[DFT-LDA] CrMnAs2 [Pmc21], (010) surface, 18.2 Å film: work function Φ = 3.3 eV
[GGA-PBE] Pb2GeSi3N8 [Pm]: average volume per atom = 13 A^3/atom
[GGA-PBEsol] VWN2 [Imm2], (100) surface, 5.6 Å film: density of states within about 0.2 eV of the Fermi energy = 0.682 states/eV per atom
[GGA-PBEsol] Sn3SeS2O3, 2D slab: average nearest-neighbor distance = 2.258 Å, vertical height h between the lowest and highest atoms = 3.282 Å, lattice parameter along the a axis = 5.912 Å, unit cell dimension b = 5.924 Å, average bond length from Se to its 3 closest atoms = 2.646 Å, average bond length from O to its 3 closest atoms = 2.128 Å